Simulation summary

Calculations on CdAgRbTe2 (space group I-4m2) with r2SCAN meta-GGA yield a formation energy of -0.7 eV per atom.

Calculations on K3BrI2 (space group P-3m1) with PBEsol+D3(BJ) yield a formation energy of -1.9 eV per atom.

Calculations on SrSbAs (space group Cmcm) with r2SCAN meta-GGA (remark: doubtful: it includes the strain energy of another functional's geometry) yield a formation energy of -0.9 eV per atom.

Calculations on InPbN (space group P4/nmm) with DFT (PBEsol) yield a formation energy of 0.5 eV per atom.

Calculations on SnCu2SSe2 (space group Cmc2_1) with TM (remark: doubtful: it includes the strain energy of another functional's geometry) yield a formation energy of -0.2 eV per atom.

With HSE06 hybrid DFT, we obtain for Zn5S4Te (space group I-4m2) a formation energy of -0.8 eV per atom.

With r2SCAN meta-GGA, we obtain for GaIn6YN8 (space group P3m1) a formation energy of -0.3 eV per atom.

Calculations on VCsTe2 (space group C2/c) with HSE06 hybrid DFT yield a formation energy of -0.9 eV per atom.

With HSE06 hybrid DFT, we obtain for Mg2Ag2Ga2Se3S3 (space group P1) a formation energy of -0.9 eV per atom.

Calculations on AcAg2BSe3S (space group P1) with r2SCAN meta-GGA yield a formation energy of -0.9 eV per atom.

Calculations on GaCa2Sr (space group P4/mmm) with r²SCAN+rVV10 yield a formation energy of -0.2 eV per atom.

Calculations on lanthanum diselenide (LaSe2) (space group Immm) with PET-OMat-S (machine-learned potential) yield a formation energy of -1.7 eV per atom.

With DFT (PBEsol), we obtain for Al4CuRh2 (space group P4/mmm) a formation energy of -0.6 eV per atom.

Calculations on Bi2Ni2LaBa (space group P-3m1) with SevenNet-l3i5 (machine-learned potential) yield a formation energy of -0.6 eV per atom.

Calculations on AlCdPS (space group R3m) with r²SCAN+rVV10 (remark: doubtful: it includes the strain energy of another functional's geometry) yield a formation energy of -0.8 eV per atom.

With BEEF-vdW, we obtain for Cu3Nb (space group P4/mmm) a formation energy of 0.1 eV per atom.

Calculations on TiZr5O3 (space group P31m) with SCAN (remark: doubtful: it includes the strain energy of another functional's geometry) yield a formation energy of -1.9 eV per atom.

Calculations on AlInPAs (space group Cm) with DFT (PBEsol) yield a formation energy of -0.3 eV per atom.

Calculations on Cd2Ca3P4 (space group C2/m) with HSE06 hybrid DFT yield a formation energy of -0.8 eV per atom.

Calculations on AgCdTi4 (space group P4/mmm) with HSE06 hybrid DFT (remark: doubtful: it includes the strain energy of another functional's geometry) yield a formation energy of -0.1 eV per atom.

With r²SCAN+D3(BJ), we obtain for Mg2SeI2 (space group P-3m1) a formation energy of -1.5 eV per atom.

With RPA@r²SCAN, we obtain for GaZn2SrSi (space group I4mm) (remark: doubtful: it includes the strain energy of another functional's geometry) a formation energy of -0.4 eV per atom.

Calculations on Co2MoTi3 (space group Fmm2) with MS1 (remark: doubtful: it includes the strain energy of another functional's geometry) yield a formation energy of -0.2 eV per atom.

With r²SCAN+SOC, we obtain for Nb3MoC2N2 (space group Pmm2) (remark: doubtful: it includes the strain energy of another functional's geometry) a formation energy of -0.7 eV per atom.

With MACE-MPA-0 (machine-learned potential), we obtain for Nb3As (space group Pm-3n) a formation energy of -0.4 eV per atom.

With r2SCAN meta-GGA, we obtain for MgP4O8 (space group P-1) a formation energy of -1.5 eV per atom.

Calculations on Ag2Pt (space group Cmcm) with r2SCAN meta-GGA yield a formation energy of 0.0 eV per atom.

Calculations on In2PSb (space group C2/m) with r2SCAN meta-GGA (remark: doubtful: it includes the strain energy of another functional's geometry) yield a formation energy of -0.1 eV per atom.

Calculations on ZrY3N4 (space group Cmmm) with PET-OMat-S (machine-learned potential) yield a formation energy of -1.8 eV per atom.

With vdW-DF-C09, we obtain for Zn6Pd4ScZr (space group I4mm) (remark: doubtful: it includes the strain energy of another functional's geometry) a formation energy of -0.4 eV per atom.

Calculations on Sc4O4IBr3 (space group Cm) with HSE06+D3(BJ) yield a formation energy of -3.1 eV per atom.

With WC, we obtain for CsLiCdSe2 (space group I-4m2) (remark: doubtful: it includes the strain energy of another functional's geometry) a formation energy of -1.1 eV per atom.